Computed values

* gaseous Cr(C6H6)(CO)2, name: (benzene)dicarbonylchromium: ωB97M-V//ωB97X-D3(BJ) (remark: not checked against measurements; a ground state's spin is unsure; spin-contaminated) vertical electron affinity 0.51 eV